r2SCAN gives Zr2SeS (No. 131) (spin-paired calculation) a ΔH_f of -1.47 eV/atom.
r2SCAN predicts that trizirconium tetranitride (Zr3N4) (No. 166) has an ionisation energy of a hydrogen-like donor of 3.0 meV, a hydrogenic donor radius of 34.2 angstrom and a static dielectric constant for point-charge screening of 69.2.
r2SCAN predicts that Ba2Sc2(B2O5)(BO3)2 (No. 15) has a ΔH_f of -3.16 eV/atom.
HSE06 predicts that Li2PbZnS4 (No. 82) has a calculated electronic band gap of 2.18 eV.